First-principles data

the aqueous cleavage of the Si-H bond of SiH2(NH2)-H (a cluster model of hydrogen-rich nitride or polysilazane) by OH⁻, 3 further explicit waters, etchant at 1 mol/L, associative path; PBE0-D3(BJ)/SMD//B3LYP-D4 (remark: this method missed its lab check); Gibbs free energy of the third intermediate (adduct) relative to the separated reactants at 25 °C 15.1 kJ mol⁻¹; G_rel of the 4th TS (Si–H bond-breaking step, 25 °C, separated reactants as reference) 40.0 kJ mol⁻¹; Gibbs energy of I4 with respect to the separated reactants at 25 °C, broken-bond species with a new group on the centre 10.6 kJ mol⁻¹; Gibbs energy of the fifth transition state relative to the separated reactants (Si-N breaks and 2 H transfers, 25 °C) 15.5 kJ/mol; Gibbs free energy change from the separated reactants to the product complex at 25 °C -72.3 kJ mol⁻¹